First-principles data

Task: estimate the DFT-PBEsol result for wurtzite AlN alloyed with Lu at 8.33% of the cation sites ((0001) growth plane, -2% biaxial strain, disorder represented by a single quasi-random Al44Lu4N48 supercell) (remark: not checked against measurements).
Answer: static dielectric constant perpendicular to c at fixed strain 8.45 and ε_zz (static, z ∥ c) at constant strain 10.04

Q: What does ωB97M-V//ωB97X-D3(BJ) give for gaseous ReS2⁻ (triplet, anion of: rhenium disulfide) (remark: the singlet is spin-contaminated, so the true gap is probably about twice this)?
A: The ΔE(triplet → singlet) excluding zero-point energy is 0.37 eV.

Q: What does r2SCAN on r2SCAN+rVV10 geometries give for a vacuum-separated ZrO2 (001) slab containing 12 cation planes and constructed from the non-centrosymmetric orthorhombic structure (space group Pca2_1) (polar axis along c, 2 H2O adsorbed on each surface and 1 H⁺ transferred from the positive to the negative surface per 27 Å² cell) (remark: not checked against measurements; rough, as the bare film leaves this phase)?
A: The E_ads(H2O) per cell vs. the bare slab (negative = favourable) is -6.525 eV.

Q: What does HSE06 ΔSCF on r2SCAN+rVV10 geometries give for an N atom (bonded to H and 2 C) of gaseous pyrrolidine (molecule in vacuo)?
A: The E_B(N 1s) (E_vac = 0, calibrated to one experimental line) is 404.58 eV and the N 1s BE shift from N with 3 bonded H neighbors in NH3 vapor is -0.94 eV.

Q: What does DLPNO-CCSD(T)/CBS//B3LYP-D4 plus ωB97M-V/SMD solvation give for the reaction of H2O2 with SiH(OH)(GeH3)2 in water to give H2O and Si(OH)2(GeH3)2 (pure water as a continuum only, non-dissociated solutes at 1 mol/L) (remark: checked against only a few measurements)?
A: The free-energy change ΔG from reactants to products at 25 °C is -444.0 kJ/mol.

Q: What does r2SCAN+rVV10 give for the reaction HfCp(NMe2)3 → C11H22HfN3* + H* (by C-H scission; HfCp(NMe2)3 = (cyclopentadienyl)tris(dimethylamido)hafnium) at a full inhibitor layer of acetic acid (bound by AcOH → C2H3O2* + ½ H2; 7.4 per nm²), less one molecule per cell, on clean W(110) (1.48 nm² surface unit cell) (remark: not checked against measurements)?
A: The transition-state energy referenced to the reactants at infinite separation is 1.94 eV, the E_a from the adsorbed state is 2.45 eV and the transition-state energy difference between the inhibited and uninhibited surfaces (inhibited − uninhibited, each at its best site) is 5.15 eV.

Task: estimate the B2GP-PLYP-D3(BJ)//ωB97X-D3(BJ) result for the gas-phase dissociative ionization e⁻ + LuMe2 → LuMe⁺ + CH3 + 2 e⁻ (remark: not checked against measurements).
Answer: thermodynamic threshold energy at 0 K 8.43 eV

Task: estimate the PBEsol on r2SCAN geometries result for vacancy-mediated migration of Si in hexagonal tantalum(III) nitride (space group P-6m2) (on the N sublattice, in a pair with one N vacancy) (remark: not checked against measurements; activation energies built on it missed their lab check).
Answer: migration barrier within the (001) plane 4.14 eV, upper bound on the 3D migration barrier 7.19 eV and E_saddle,max (solute hops) − E_min (solute–vacancy pair) 2.88 eV